Crystal & Case & Method & Remark & Log10 of the net rate per site in s⁻¹, ignoring competing reactions (150 °C) & Log10 of the net rate per site in s⁻¹, ignoring competing reactions (250 °C) & Log10 of the net rate per site in s⁻¹, ignoring competing reactions (350 °C) & Log10 of the net rate per site in s⁻¹, ignoring competing reactions (450 °C) \\
\hline
amorphous SiO$_{2}$ with 4.1 OH/nm² & reaction OH* + PhPO3H2 → C6H6O3P* + H2O (PhPO3H2 = phenylphosphonic acid), 1.45 nm² surface unit cell, gas-phase pressure of 10 Pa & transition-state theory on optB88-vdW//r²SCAN+rVV10 & r2SCAN+rVV10 missed its lab check on sticking probabilities; one patch of a glass that a learned potential made; the slab has a lower form & 2.4 & 4.0 & 4.1 & 3.4 \\